According to HSE06, Cs4BeAs2 in R-3m has an elastic constant C13 of 5.53 GPa, an elastic constant C33 of 31.78 GPa, an elastic constant C44 of 4.34 GPa, a Poisson's ratio (Hill average) of 0.303, a longitudinal speed of sound in a polycrystal of 2.385 km/s and a transverse speed of sound in a polycrystal of 1.268 km/s. At the MS-PBEl level, CdZn3Se4 in P-4m2 (biaxially strained by +1.5% in the (110) plane) shows an energy relative to the unstrained cell of 3.624 meV/atom and a mean in-plane stress, positive in tension of 1.324 GPa.